We ran DFT-HSE06 on monoclinic Ra2PuO2(PO4)2 (space group No. 12) and found that its calculated electronic band gap is 3.05 eV. We ran DFT-HSE06 on rhombohedral Tl2YGaBr6 (thallium yttrium gallium bromide) (space group No. 146) and found that its calculated electronic band gap is 3.63 eV.